DFT results

According to vdW-DF, LaAgZn (space group P-6m2) has a Debye temperature from elastic wave velocities of 197.2 K.
According to DFT-PBEsol, PbCuO2 (space group P4/mmm) has a Debye temperature from elastic wave velocities of 322.3 K.
At the DFT-PBEsol level, Y₂GaAlO₆ (space group P-6m2) shows a Debye temperature from elastic wave velocities of 573.8 K.
According to DFT-r2SCAN, SnGe (space group Pmma) has a Debye temperature from elastic wave velocities of 265.1 K.